molybdenum vanadium phosphide (MoVP) (P6̄2m, no. 189) by MACE-MPA-0 (machine-learned potential) => lowest optical phonon at the zone centre (negative if imaginary) -54.12 cm⁻¹
RbGaH4 (F-43m) by GAM => lowest optical phonon at the zone centre (negative if imaginary) -163.8 cm⁻¹, mean electronic relative permittivity 2.565, long-wavelength refractive index (mean over directions) 1.601, birefringence (extraordinary less ordinary index) 0.000
ordered Lu₂Se₂.₅S₀.₅ (Pm, no. 6) by DFT (r2SCAN) => lowest optical phonon at the zone centre (negative if imaginary) 40.38 cm⁻¹
BaMn2Bi2 (I4/mmm), at 1 GPa by DFT (r2SCAN) => lowest optical phonon at the zone centre (negative if imaginary) 58.42 cm⁻¹
AlB₂N₂P (I4̄m2, no. 119), +3% uniaxial strain along [110] by DFT (r2SCAN) => lowest optical phonon at the zone centre (negative if imaginary) 251.0 cm⁻¹
scheelite-type BaO₄W (I4₁/a, no. 88) by DFT-PBEsol => lowest optical phonon at the zone centre (negative if imaginary) 58.71 cm⁻¹, mean electronic relative permittivity 3.548, long-wavelength refractive index (mean over directions) 1.884, birefringence (extraordinary less ordinary index) 0.003; vs experiment: refractive index = 1.84 (tetragonal, at 1064 nm)
MgCdPb2As4 (I-4) by SevenNet-l3i5 (machine-learned potential) => lowest optical phonon at the zone centre (negative if imaginary) 43.92 cm⁻¹
magnesium gallium oxide (MgGa₄O₇) (C2/c, no. 15), at 3 GPa by DFT-PBEsol => lowest optical phonon at the zone centre (negative if imaginary) 44.20 cm⁻¹, mean electronic relative permittivity 3.496, long-wavelength refractive index (mean over directions) 1.870
magnesium manganese phosphide (MgMn₂P₂) (P3̄m1, no. 164) by DFT (r2SCAN) (remark: doubtful) => lowest optical phonon at the zone centre (negative if imaginary) 122.5 cm⁻¹
Ga2Te5 (I4/m), +2.25% uniaxial strain along [100], other dimensions held by DFT (LDA) => lowest optical phonon at the zone centre (negative if imaginary) 61.52 cm⁻¹
I₂OSr₂ (Ibam, no. 72), +2% biaxial strain in the (100) plane, other dimensions held by DFT-PBEsol => lowest optical phonon at the zone centre (negative if imaginary) 40.15 cm⁻¹, mean electronic relative permittivity 4.022, long-wavelength refractive index (mean over directions) 2.006
MgRh5 (R32), +2.4% biaxial strain in the (0001) plane, other dimensions held by DFT-PBEsol => lowest optical phonon at the zone centre (negative if imaginary) 82.95 cm⁻¹
Mg-Y-Cu-Ni compound Mg₃Y₆Cu₂Ni (Cmmm, no. 65), -0.5% biaxial strain in the (010) plane by DFT (r2SCAN) => lowest optical phonon at the zone centre (negative if imaginary) 65.75 cm⁻¹
Ba3SrTa2O9 (P-3m1), -1.2% biaxial strain in the (10-10) plane by DFT (r2SCAN) => lowest optical phonon at the zone centre (negative if imaginary) -98.00 cm⁻¹
tantalum vanadium nitride (TaV₂N₃) (P4/mmm, no. 123), on the lattice of TaNb2N3 by hybrid DFT (HSE06) (remark: doubtful) => lowest optical phonon at the zone centre (negative if imaginary) 99.16 cm⁻¹
BrNa₂O₆Sc (R3̄, no. 148) by MACE-MPA-0 (machine-learned potential) => lowest optical phonon at the zone centre (negative if imaginary) 56.61 cm⁻¹
Sc-Co compound Sc₄Co (I4/m, no. 87), +1% biaxial strain in the (100) plane by DFT-PBEsol => lowest optical phonon at the zone centre (negative if imaginary) 82.93 cm⁻¹
S₂Se₂SnV (P3̄m1, no. 164), on the lattice of NbSnS2Se2 by rVV10 => lowest optical phonon at the zone centre (negative if imaginary) 24.46 cm⁻¹
gallium aluminum oxide (GaAlO₃) (R3m, no. 160), at 0.5 GPa by rev-vdW-DF2 => lowest optical phonon at the zone centre (negative if imaginary) 116.4 cm⁻¹, mean lattice thermal conductivity at 300 K 5.717 W/(m K), lattice thermal conductivity across the c axis at 300 K 6.840 W/(m K), lattice thermal conductivity along the c axis at 300 K 3.470 W/(m K), mean lattice thermal conductivity at 300 K with a single isotope of each element 5.731 W/(m K)
LiNaO₄SiSr (I4̄, no. 82), -2% biaxial strain in the (001) plane by DFT-PBEsol => lowest optical phonon at the zone centre (negative if imaginary) 136.8 cm⁻¹, mean electronic relative permittivity 3.024, long-wavelength refractive index (mean over directions) 1.739, birefringence (extraordinary less ordinary index) 0.020
AtS (P1̄, no. 2), on the lattice of SeAt by PET-MAD-S 1.6+D3(BJ) (machine-learned potential) (remark: doubtful: it relaxed to a cell whose proportions differ from the given one's by over 8%) => lowest optical phonon at the zone centre (negative if imaginary) 40.76 cm⁻¹
AcAgOSe (P4/nmm, no. 129) by DFT (r2SCAN) => lowest optical phonon at the zone centre (negative if imaginary) 41.35 cm⁻¹, mean electronic relative permittivity 6.349, long-wavelength refractive index (mean over directions) 2.520
monoclinic Ge₂In₂O₇ by DFT-PBEsol => lowest optical phonon at the zone centre (negative if imaginary) -65.98 cm⁻¹, mean electronic relative permittivity 3.995, long-wavelength refractive index (mean over directions) 1.999
Sc4AsSb2Bi (P2/m) by hybrid DFT (HSE06) => lowest optical phonon at the zone centre (negative if imaginary) 69.92 cm⁻¹
barium zinc silicide (BaZn₂Si) (R3̄m, no. 166) by MACE-MPA-0 (machine-learned potential) => lowest optical phonon at the zone centre (negative if imaginary) -67.86 cm⁻¹
PdNiSn4 (P4/mmm), at 4 GPa by PET-OMat-S (machine-learned potential) => lowest optical phonon at the zone centre (negative if imaginary) 63.87 cm⁻¹
TaMoSi2P2 (P4mm) by PET-OMAD-S (machine-learned potential) => lowest optical phonon at the zone centre (negative if imaginary) 130.6 cm⁻¹
AuLaSeTe (R3̄m, no. 166) by DFT (r2SCAN) => lowest optical phonon at the zone centre (negative if imaginary) 25.30 cm⁻¹
Co-Pt-Fe compound CoPt₅Fe₂ (I4/mmm, no. 139) by PET-OMat-S (machine-learned potential) => lowest optical phonon at the zone centre (negative if imaginary) 51.47 cm⁻¹
Ca-Pd-Au compound CaPdAu₆ (I4/mmm, no. 139) by DFT-PBEsol => lowest optical phonon at the zone centre (negative if imaginary) 51.70 cm⁻¹
As₂Bi₃Ga₂In₃ (R3m, no. 160) by SevenNet-0 (machine-learned potential) => lowest optical phonon at the zone centre (negative if imaginary) 19.94 cm⁻¹
CdCu₂Se₃SnTe (Cm, no. 8), -1.5% biaxial strain in the (010) plane, other dimensions held by DFT (r2SCAN) => lowest optical phonon at the zone centre (negative if imaginary) 42.80 cm⁻¹